Simulation summary

crystal  system  functional  remark  result
Ru (0001), bare  reaction MoO2Cl2 → MoO2Cl* + Cl* at a full inhibitor layer of pyridine (bound by pyridine → pyridine*; 2.5 per nm²), 1.57 nm² surface unit cell  r2SCAN+rVV10  not checked against measurements; the inhibitors move aside, over an unknown barrier  reaction energy (from the separated reactants to the adsorbed products) -3.15 eV
reaction MoF6* + H* → MoF5* + HF* on the Mo(110) surface  -  r2SCAN+rVV10//rev-vdW-DF2  this method puts whole depositions too far uphill; an adsorbed state has a lower form, perhaps behind a barrier  reaction energy (each species adsorbed separately) -0.05 eV